phonons at Γ and the response to a field (r2SCAN+rVV10) run on Ga4Te3 (Pnnm) finished: static relative permittivity supplied to AMSET = 30.4, effective polar-mode energy E_po = 15 meV
hybrid DFT (HSE06) run on InSe2 (C2/m) finished: calculated minimum vertical gap between the valence and conduction bands = 1.20 eV, bandgap calculated with spin–orbit coupling (SOC) = 0.86 eV